Calculated properties

| formula | symmetry | system | method | remark | result |
|---|---|---|---|---|---|
| AlVO4 | P-1, triclinic | O 1s core level, reference: IrO2, in space group 136 | r2SCAN meta-GGA | - | binding energy with respect to the top of the valence band 528.33 eV; chemical shift of the core level -1.67 eV; core-level shift excluding final-state screening -3.36 eV; relaxation contribution to the binding energy shift 1.69 eV |
| HoSeF | Pnma | - | r2SCAN meta-GGA | - | average on-site harmonic force constant for holmium 163 N/m; average on-site harmonic force constant for selenium 103 N/m; average on-site harmonic force constant for fluorine 112 N/m |
| LuBi3O6 | R-3 | - | r2SCAN meta-GGA | - | ion-clamped dielectric constant 5.21; vibrational part of the static dielectric constant 28.6; refractive index 2.28; birefringence 0.105; reflectance in the transparent region below the gap 0.153; electronic polarizability α_e 23.5 Å³ per formula unit |
| ThGa2 | P6/mmm, hexagonal | mobile electrons | r2SCAN with spin–orbit coupling | The undoped crystal's own electrons and holes change the coefficient by 10 μV/K or more up to 10²¹ per cm³ at 300 K, up to 10²¹ at 600 K and up to 10²¹ at 900 K, and the second set's often at heavier doping and lower temperature too. Those values hang on the overlap, and on giving electrons and holes the same relaxation time. r2SCAN can close a real gap | maximum power factor divided by relaxation time at 300 K 20 ×10¹⁰ W/(m K² s); maximum power factor divided by relaxation time at 600 K 56 ×10¹⁰ W/(m K² s); maximum power factor divided by relaxation time at 900 K 86 ×10¹⁰ W/(m K² s) |
| SrVO3 | I4/mcm, tetragonal | - | r2SCAN+U | - | E_f -2.95 eV per atom |
| Tb(SeO3)Cl | Pnma, orthorhombic | - | r2SCAN meta-GGA | - | rms displacement u_rms of Cl along [100] at T = 298 K 0.130 angstrom; square root of the b-axis mean-square displacement of Cl at 298 K 0.195 angstrom; rms displacement of Cl along c at 298 K 0.122 angstrom; rms displacement u_rms of O along [100] at T = 298 K 0.139 angstrom; square root of the b-axis mean-square displacement of O at 298 K 0.113 angstrom; rms displacement of O along c at 298 K 0.127 angstrom |
| Y2O2(O2) | C2/m | at 600 K | r2SCAN meta-GGA | - | phononic part of the thermal conductivity for heat flow along the crystallographic a axis 8.2 W m-1 K-1; κ_L along b 8.4 W m-1 K-1; c-axis lattice thermal conductivity 7.3 W m-1 K-1 |
| RbLiLa2Se4 | Cmcm | at 600 K | r2SCAN+rVV10 | - | κ_L along a in a single 100 nm grain 1.1 W m-1 K-1; single-grain lattice thermal conductivity κ_l (b axis, 100 nm grain) 0.59 W m-1 K-1; lattice thermal conductivity along the c axis within a single 100 nm grain 0.66 W m-1 K-1 |
| Hg3Se2Cl2 | I213, cubic | - | r2SCAN+rVV10 | - | specific heat c_v at 298 K 0.204 J/(g K) |
| Ca2LaTaN4 | Pmn21, orthorhombic | mobile electrons | r2SCAN with spin–orbit coupling | - | 900 K Seebeck coefficient when doped to 1e+18 carriers per cubic centimeter -678 uV/K; 900 K Seebeck coefficient when doped to 1e+19 carriers per cubic centimeter -480 uV/K; 900 K Seebeck coefficient when doped to 1e+20 carriers per cubic centimeter -286 uV/K; 900 K Seebeck coefficient when doped to 1e+21 carriers per cubic centimeter -126 uV/K |
| Heusler Co2MnGa | Fm-3m | - | DFT (PBEsol) | - | minority-spin electron-phonon coupling constant λ 0.043; transport e-ph coupling strength of minority-spin electrons 0.042 |
| D019 WIr3 | - | - | r2SCAN meta-GGA | - | superconducting T_c for a Coulomb pseudopotential of 0.10 0.89 K; superconducting T_c for a Coulomb pseudopotential of 0.16 0.12 K |
| CaPb3 | Pm-3m | - | PBEsol with spin–orbit coupling | - | energy below which phonons contribute half of the electrical resistivity at 77 K 6.7 meV |
| C2H8Li2N8O8 | C2/c, monoclinic | - | r2SCAN+rVV10 | - | lithium phonon band centre 330 cm-1; carbon phonon band centre 918 cm-1; oxygen phonon band centre 425 cm-1; nitrogen phonon band centre 757 cm-1; hydrogen phonon band centre 1697 cm-1 |
| YPSe4 | P-1, triclinic | - | r2SCAN with spin–orbit coupling | - | intrinsic thermopower at 900 K -334 uV/K |
| LaPdBi | F-43m, cubic | p-type carriers | r2SCAN with spin–orbit coupling | The undoped crystal's own electrons and holes change the coefficient by 10 μV/K or more up to 10¹⁸ per cm³ at 300 K, up to 10¹⁹ at 600 K and up to 10²⁰ at 900 K, and the second set's often at heavier doping and lower temperature too. Those values, of which some even have their sign reversed, hang on the gap, and on giving electrons and holes the same relaxation time. HSE06 gives these bands a gap of 0.24 eV | maximum power factor per unit relaxation time (PF/τ) for Seebeck magnitudes ≥ 100 μV/K at 900 K 16 ×10¹⁰ W/(m K² s) |